Calculated properties

| Crystal | Space group | Case | Functional | Interatomic distance d_S–Zn from the defect S, averaged over 4 adjacent Zn atoms [Å] | net μ_spin [μB] |
|---|---|---|---|---|---|
| wurtzite ZnO | P63mc | S on O's site, charge 0, C3v symmetry | DFT (r2SCAN) | 2.242 | 0 |